Simulation summary

| Crystal | Symmetry | Case | Method | Electronic DOS in a window of about ±0.4 eV centered on the Fermi energy [states/eV per atom] |
|---|---|---|---|---|
| hafnium zirconium nitride (Hf2ZrN) | Pnna, no. 52 | - | HSE | 0.403 |
| Ba-Cu-Al compound BaCu2Al3 | P6/mmm, no. 191 | Pd-on-Cu substitution (PdCu), 1 out of 12 | SG4 | 0.384 |
| Al2CN2Ti5 | R-3m, no. 166 | neutral Ti monovacancy (VTi) (next to 3 N), 40-atom host supercell | GGA-PBEsol | 0.438 |
| Cu-In-Sn compound CuInSn2 | P4/mmm, no. 123 | neutral In monovacancy (VIn), 32-atom host supercell | r2SCAN+D3(BJ) | 0.371 |